Calculated properties

compound & space group & case & functional & remark & energy of formation [eV] \\
\hline
orthorhombic BaTeSe & Imm2 & neutral selenium-on-tellurium antisite (4-fold site), 36 atoms per supercell, pure elements as reference & r2SCAN+D4 & - & 0.22 \\
monoclinic Zn$_{2}$Si$_{3}$O$_{8}$ & C2/m & neutral oxygen vacancy defect (next to 3 Si and 1 Zn), 39 atoms per supercell, pure elements as reference & SevenNet-l3i5+D3(BJ) (machine-learned potential) & - & 5.96 \\
triclinic Sr$_{4}$Zr$_{4}$O$_{11}$ & P1 & neutral zirconium vacancy defect (site 3 of 4), 38 atoms per supercell, pure elements as reference & r2SCAN meta-GGA & - & 1.71 \\
tetragonal Ba$_{2}$BiNbO$_{6}$ & I4/m & neutral niobium-on-bismuth antisite, 40 atoms per supercell, pure elements as reference & optB86b-vdW & doubtful: it includes the strain energy of another functional's geometry & -2.44 \\
cubic IrPt$_{3}$ & Pm$\bar{3}$m & neutral iridium vacancy defect, Ir-rich case, periodic cell with 32 atoms & r2SCAN meta-GGA & - & 0.52 \\
monoclinic Ta$_{2}$W$_{4}$Mo & Cm & neutral molybdenum-on-tantalum antisite (next to 1 Mo, 2 Ta and 5 W), 28 atoms per supercell, pure elements as reference & r2SCAN+SOC & doubtful: it includes the strain energy of another functional's geometry & 0.07 \\
RuS & - & neutral sulfur vacancy defect in a sheet, Ru-rich case, periodic cell with 36 atoms & r2SCAN meta-GGA & - & 3.81 \\
ordered Zr$_{0.5}$Ti$_{0.5}$SeTe & - & neutral selenium vacancy defect in a sheet, 36 atoms per supercell, pure elements as reference & HSE06 hybrid DFT & doubtful: it includes the strain energy of another functional's geometry & 2.72 \\
tetragonal ZrMnRh$_{2}$ & P4/mmm & neutral zirconium vacancy defect, 32 atoms per supercell, pure elements as reference & r2SCAN meta-GGA & not the ground state & 3.84 \\
rhombohedral Be$_{17}$Ta$_{2}$ & R$\bar{3}$m & neutral beryllium vacancy defect (12-fold site), Ta-rich case, periodic cell with 38 atoms & DFT (PBEsol) & - & 1.58 \\
tetragonal TiNbZn$_{2}$ & P4/mmm & neutral interstitial carbon, 32 atoms per supercell, pure elements as reference & HSE06 hybrid DFT & doubtful: it includes the strain energy of another functional's geometry & -0.29 \\
triclinic Y$_{6}$Se$_{2}$S$_{3}$ & P$\bar{1}$ & neutral yttrium vacancy defect (next to 3 S and 3 Se), 33 atoms per supercell, pure elements as reference & r2SCAN meta-GGA & - & 1.40 \\
rhombohedral NaZnSeH & R$\bar{3}$m & neutral sodium vacancy defect (next to 6 Se), 32 atoms per supercell, pure elements as reference & DFT (PBEsol) & - & 2.64 \\
Mg14YSn & P-6m2 & neutral Mg vacancy (next to 12 Mg), 32-atom cell, from the pure elements & rMS-RPBEl & doubtful: it includes the strain energy of another functional's geometry & 1.10 \\
tetragonal ordered Mg$_{0.25}$Cd$_{0.25}$Zn$_{0.5}$O & I$\bar{4}$ & neutral zinc-on-cadmium antisite, 32 atoms per supercell, pure elements as reference & SevenNet-0 (machine-learned potential) & - & -0.78 \\
W4MoS7Se3 & Cm & neutral W vacancy (site 2 of 4), 30-atom cell, from the pure elements & r2SCAN+rVV10 & - & 5.70 \\